monoclinic GaAlPSb [No. 6]; PBE (remark: doubtful: it includes the strain energy of another functional's geometry); energy relative to the ordered Pmm2 structure: -0.506 meV per atom
In2SbAs [P-4m2], P-4m2 order with 67% unlike pairs; PET-OMAD-S+D3(BJ) (machine-learned potential); energy relative to the ordered Pmm2 structure: 1.129 meV per atom
orthorhombic InAl$_3$P$_2$As$_2$ [No. 42]; PET-OMat-S (machine-learned potential); energy relative to the ordered Pmm2 structure: -5.796 meV per atom
orthorhombic InGaAsSb [No. 46]; optB88-vdW (remark: doubtful: it includes the strain energy of another functional's geometry); energy relative to the ordered Pmm2 structure: 1.718 meV per atom
orthorhombic LiNbSO [No. 17]; PBEsol (remark: doubtful: it includes the strain energy of another functional's geometry); energy relative to the ordered Pmm2 structure: 73.48 meV per atom
monoclinic Mo$_2$S$_3$Se [No. 11]; HSE06 (remark: doubtful: it includes the strain energy of another functional's geometry); energy relative to the ordered Pmm2 structure: -1.474 meV per atom
ScBa2TaO6 [P4/mmm], P4/mmm order with 33% unlike pairs; HSE06 (remark: doubtful: it includes the strain energy of another functional's geometry); energy relative to the ordered Pmm2 structure: 0.659 meV per atom
orthorhombic Ga$_3$AlAsP$_2$Sb [No. 38]; LDA (remark: doubtful: it includes the strain energy of another functional's geometry); energy relative to the ordered Pmm2 structure: -9.192 meV per atom
orthorhombic PdPtS$_2$ [No. 47], Pmmm order with 33% unlike pairs; PBEsol (remark: doubtful: it includes the strain energy of another functional's geometry); energy relative to the ordered Pmm2 structure: 0.536 meV per atom
tetragonal InGaPSb [No. 119]; PBEsol (remark: doubtful: it includes the strain energy of another functional's geometry); energy relative to the ordered Pmm2 structure: 6.412 meV per atom
triclinic Hf$_3$ZrO$_8$ [No. 2]; revPBE (remark: doubtful: it includes the strain energy of another functional's geometry); energy relative to the ordered Pmm2 structure: -0.081 meV per atom
BaSrTi2O6 [Amm2]; LDA (remark: doubtful: it includes the strain energy of another functional's geometry); energy relative to the ordered Pmm2 structure: 5.074 meV per atom